Simulation summary

r2SCAN+rVV10 gives a cubic Co2MnSi(110)/cubic ZnAl2O4(110) junction (remark: this method failed a lab check: work of separation) an ideal work of separation of 1.53 J/m^2.

r2SCAN+rVV10 gives a fcc Au(100)/cubic ScN(100) junction (remark: this method failed a lab check: work of separation) an ideal work of separation of 1.27 J/m^2.

r2SCAN+rVV10 predicts that a hexagonal Co(0001)/β-NaN3(01-12) junction (remark: this method failed a lab check: work of separation) has an ideal work of separation of 0.527 J/m^2.

r2SCAN+rVV10 predicts that Pnma SrNbO3(101) on Fm-3m Pt(100), fit 2 has an ideal work of separation of 3.78 J/m^2, a closest atomic contact across the interface of 2.59 angstrom and a contact potential across the interface of -3.81 eV.

r2SCAN+rVV10 predicts that an orthorhombic BiF3(100)/cubic InP(111)B junction has an ideal work of separation of 1.02 J/m^2, a closest atomic contact across the interface of 2.12 angstrom and an interfacial dipole shift of -0.627 eV.

r2SCAN+rVV10 gives a hexagonal Co(10-10)/tetragonal ZrO2(001) junction, coincidence cell 2 (remark: this method failed a lab check: work of separation) an ideal work of separation of 1.38 J/m^2.

r2SCAN+rVV10 gives F-43m BeTe(110) on P-4m2 AlGaAs2(100) [zincblende (110)] an ideal work of separation of 1.54 J/m^2, a closest atomic contact across the interface of 2.22 angstrom and an interfacial dipole shift of -0.0924 eV.

r2SCAN+rVV10 predicts that a cubic ZnSe(100)/tetragonal Cu2ZnSnSe4(100) junction has an ideal work of separation of 1.71 J/m^2, a closest atomic contact across the interface of 2.38 angstrom and an interfacial dipole shift of 0.593 eV.